First-principles data

At the revTPSS level, La2CoCuSi4 (space group Amm2) shows a density of states N(E) averaged over approximately EF ± 0.2 eV of 0.439 states/eV per atom.
According to HSE06, Ce2O2Cl5 (space group #65) has a density of states N(E) averaged over approximately EF ± 0.2 eV of 0.406 states/eV per atom.
According to r2SCAN+D3(BJ), copper(II) metasilicate (space group #51) (remark: not the ground state) has a magnetic moment of 0.20 Bohr magnetons per atom.
According to HSE06, NiAs-type PtSn (space group P63/mmc) (+2.4% shear strain between [11-20] and [1-100]) has a density of states N(E) averaged over approximately EF ± 0.2 eV of 0.295 states/eV per atom and a Fermi-surface average of vF of 12.37 10⁵ m/s.